BaSe₂S (P4̄2₁m)
functional: r2SCAN meta-GGA
electronic permittivity by r2SCAN: 6.21

Mg5SeS4 (R-3m)
functional: r2SCAN meta-GGA
electronic permittivity by r2SCAN: 5.07

wurtzite lithium iodide
functional: r2SCAN meta-GGA
electronic permittivity by r2SCAN: 3.07
measured: LiI (Fm-3m): electronic permittivity = 3.8

Mg₂Zn₃SeS₄ (I4̄m2)
functional: r2SCAN meta-GGA
electronic permittivity by r2SCAN: 4.81

Pb2SiO6 (C2/c)
functional: r2SCAN meta-GGA
electronic permittivity by r2SCAN: 5.54

BaInAlSe₄ (P4/nbm)
functional: r2SCAN meta-GGA
electronic permittivity by r2SCAN: 5.22

CdAlPSe (R3m)
functional: r2SCAN meta-GGA
electronic permittivity by r2SCAN: 6.98

MgZn₃Te₄ (I4̄2m)
functional: r2SCAN meta-GGA
electronic permittivity by r2SCAN: 7.00